First-principles data

Formula	System	Functional	Remark	Mean length of the stretching bonds [Å]
hydroxylated α-cristobalite SiO2(101) (single silanols, 4.9 OH/nm²)	band of the Si-O stretch of O bonded to Mo and Si (mixed with the Mo-O stretch of O bonded to Mo and Si; one mode per cell) at the reacting site after the step O-MoCl4* + H2S → O-MoCl3(SH)* + HCl (earlier: MoCl5 binds at O-H and loses Cl as HCl), 1.6 nm² cell	PBEsol	the product may have lower forms	1.672